* GaN, As on the N site neighboring B on the Ga site, net magnetization 0 μB (q = +2), 1 μB (q = +1): HSE (remark: such energies were too low in their lab check) photon energy of vertical emission on electron capture at charge +2, if radiative 0.75 eV, vertical photoionization energy for hole emission from charge state +2 2.47 eV
* the reaction C2H4* → CH2CH* + H* on Al-terminated Ni2Al3(10-11): harmonic transition-state theory on r2SCAN+rVV10//rev-vdW-DF2 (remark: the same calculation in rev-vdW-DF2 missed its lab check on barriers) decadic logarithm of the forward rate coefficient in s⁻¹ at 200 °C -0.5, decadic logarithm of the forward rate coefficient in s⁻¹ at 300 °C 1.9, decadic logarithm of the forward rate coefficient in s⁻¹ at 400 °C 3.6, log10 of the reverse rate coefficient in s⁻¹ per surface site at 300 °C, for unit coverages of the reacting species 3.2, reactive sticking coefficient at 300 °C (log10) -0.1
* reaction in which H2O2 keeps its own O–O bond while splitting the Ga–O bond of Ga(OH)2(H2O)–OSi(OH)3 (a cluster model of gallium silicate) in water, with 3 extra explicit water molecules and 1 M etchant, route where the new group first attaches to the metal: r2SCAN-D4/SMD//B3LYP-D4 (remark: this method missed its lab check; the metal has fewer neighbors than in many solids, so may react far more easily than its film; the metal may hold too few waters; ωB97M-V's barriers on metals are below measured ones; forms with a further bridge, which can be much lower, were left out) Gibbs free energy of activation ΔG‡ at 25 °C for the greatest climb from the reactants or any previously reached minimum 45.6 kJ mol⁻¹, base-10 logarithm of the per-bond Eyring rate in s⁻¹ at 25 °C and an etchant concentration of 1 mol L⁻¹ 4.8
* thermal atomic layer deposition of NiSi from Ni(PF3)4, followed by SiCl4 and then H2, on the mixed Ni/Si-terminated NiSi(111) surface, doses: 10 Pa for 2 s then 100 Pa for 10 s then 100 Pa for 10 s, with 5 s purges: a mean-field microkinetic model on rev-vdW-DF2 (worse than guessing on published processes) (remark: this model missed its lab check; no growth of NiSi; that may be false, as this functional puts deposition too far uphill; not yet steady) net growth per cycle (GPC) of Si at 400 °C 0.00 atoms/nm²
* zinc-blende Si0.5Ge0.5 [#216], Co on the Si site, an ordered alloy, charge 0, spin 1/2, about C3v symmetry, nucleus: Ge with 1 Co at 2.35 Å and 3 Si at 2.40 Å, 2.35 Å from the atom with the most spin: HSE (remark: may be spin-contaminated; the isotropic part lacks core polarization) ⁷³Ge A-tensor principal component with the smallest absolute value -26.7 MHz, intermediate-magnitude principal value of the ⁷³Ge hyperfine tensor -26.7 MHz, largest-magnitude principal value of the ⁷³Ge hyperfine tensor -32.2 MHz
* bilayer of α-In2Se3-type Al2Te3 (fourfold side down) in AbBcA CbBaC stacking, sites labeled bottom to top, uppercase for anions and lowercase for cations: optB86b-vdW (remark: not checked against measurements; rough, as the gap is nearly or fully closed; sensitive to the choice of valence shells) energy above the AbBcA BaAcB stacking 0.30 meV per unit cell, vertical distance between the nearest atomic planes of adjacent layers 3.426 Å
* Si2Cl6 adsorbed on Ni-terminated δ-Ni2Si(100) (axes b < a < c) precovered with 22.9 Ni per nm², 1.05 nm² cell: r2SCAN+rVV10//rev-vdW-DF2 (remark: the same calculation in rev-vdW-DF2 missed its lab check on clean surfaces; may include the slab's own magnetism) adsorption energy (negative values indicate binding) -1.54 eV, E_ads − E_ads(clean surface), positive if weaker -0.20 eV
* interfacial Zn replacing Cu in the CSL-matched θ-CuAl2/TiN (001)/(001) interface with Al-terminated θ-CuAl2, lowest-energy site, one solute atom per 0.72 nm², 1:4 surface unit cell match, twist angle 0°, TiN strain 0.3% and 0.3%: r²SCAN (remark: an idealized interface, with no sites tried inside the TiN) smallest Zn-Cu spacing around the Zn solute 2.46 Å, smallest Zn-Al spacing around the Zn solute 2.51 Å, smallest Zn-Ti spacing around the Zn solute 3.35 Å, Voronoi volume VV of solute Zn 13.8 Å³
* Sb2Te3, knocked-on tellurium atom, tetradymite-type (R-3m), 3-fold Sb coordination of the PKA, 140 atoms, 0 K, r2SCAN+rVV10 lattice constants, PKA launched ~3° from the bond vector to one neighbour, 3° from the nearest PKA→neighbour bond vector, polar angle 53° from c, passing 0.2 Å from the Sb atom 3.0 Å along its path: r2SCAN molecular dynamics peak kinetic energy of the most energetic secondary recoil for a primary recoil of 6.91 eV 4.3 eV, peak kinetic energy of the most energetic secondary recoil for a primary recoil of 11.9 eV 8.0 eV, peak kinetic energy of the most energetic secondary recoil for a primary recoil of 17.2 eV 12.3 eV, peak kinetic energy of the most energetic secondary recoil for a primary recoil of 20.6 eV 15.1 eV, peak kinetic energy of the most energetic secondary recoil for a primary recoil of 24.8 eV 18.6 eV, peak kinetic energy of the most energetic secondary recoil for a primary recoil of 29.7 eV 22.7 eV
* SiH3CH3(ad) → SiH2CH3(ad) + H(ad) on Co/Si-terminated CoSi(100) precovered with PF3 at 4.3 × 10¹⁴ cm⁻², surface cell area 1.17 nm²: harmonic transition-state theory on rev-vdW-DF2 (remark: this method missed its lab check on clean surfaces' barriers) decadic logarithm of the forward rate coefficient in s⁻¹ at 200 °C 11.1, decadic logarithm of the forward rate coefficient in s⁻¹ at 300 °C 11.4, decadic logarithm of the forward rate coefficient in s⁻¹ at 400 °C 11.6, log10 of the reverse rate coefficient in s⁻¹ per surface site at 300 °C, for unit coverages of the reacting species 12.4, log₁₀ of the reaction probability per gas-surface collision at 300 °C, without blocking by the layer 0.0
* amorphous Ga-Zn oxide (Ga:Zn = 1:2), H atom (of a hydroxyl; nearest O at 1.025 and 1.52 Å; its O has Ga at 1.92 Å (which has 4 O), Zn at 2.01 Å (4 O), Zn at 2.28 Å (5 O)) at interstitial H (charge +1; as a hydroxyl; nearest metals Ga at 2.2 Å, Ga at 2.4 Å, Zn at 2.5 Å, Zn at 2.7 Å and Zn at 2.9 Å): HSE06 on r2SCAN geometries (remark: such values missed their lab check, which had only other elements; a learned potential made the glass) nuclear quadrupole coupling constant C_Q of ²H 0.143 MHz, EFG tensor asymmetry 0.17
* cubic La2O3, Ag on the La site, substitutional on Wyckoff letter d (multiplicity 24), surrounded by 6 oxygen atoms averaging 2.45 Å away: r²SCAN (remark: the spin is unsure) unpaired electron count at charge +3 1, unpaired electron count at charge +2 0.0, unpaired electron count at charge 0 0.0, unpaired electron count at charge -1 1, unpaired electron count at charge -2 0.0, unpaired electron count at charge -4 0.0